DFT results

HSE06 run on VOF (space group P41212), neutral F vacancy, 24-atom cell, from the pure elements (remark: doubtful: it includes the strain energy of another functional's geometry) finished: defect formation energy = 5.82 eV
r²SCAN+D3(BJ) run on Mg₂Al₂Se₃Te₂ (space group P3̄m1, No. 164), neutral Mg antisite on the Al site (Mg_Al), 63-atom host supercell, chemical potentials taken from the elemental phases finished: defect formation energy = 0.46 eV
r²SCAN run on WCo₄NiSi₉ (space group R3m, No. 160), neutral native Ni interstitial (Niᵢ), 45-atom host supercell, chemical potentials taken from the elemental phases finished: defect formation energy = 0.14 eV
HSE06 run on HfZrNbS6, neutral Hf vacancy in a sheet, 36-atom cell, from the pure elements (remark: doubtful: it includes the strain energy of another functional's geometry) finished: defect formation energy = 4.42 eV
HSE06 run on Cs₂PtCl₄ (space group P4/mmm, No. 123), neutral Cs monovacancy (V_Cs), 28-atom host supercell, chemical potentials taken from the elemental phases (remark: doubtful: it includes the strain energy of another functional's geometry) finished: defect formation energy = 5.12 eV
PBEsol run on portlandite CaH₂O₂, neutral H monovacancy (V_H), 70-atom host supercell, chemical potentials taken from the elemental phases finished: defect formation energy = 3.27 eV
BLYP run on Ba3InSe4Cl (space group I4/mcm), neutral In vacancy, 36-atom cell, from the pure elements (remark: doubtful: it includes the strain energy of another functional's geometry) finished: defect formation energy = 3.09 eV
HSE06 run on Al₆P₃AsSb₂ (space group Pm, No. 6), neutral As antisite on the Sb site (As_Sb) (site 1 of 2), 24-atom host supercell, chemical potentials taken from the elemental phases (remark: doubtful: it includes the strain energy of another functional's geometry) finished: defect formation energy = -0.77 eV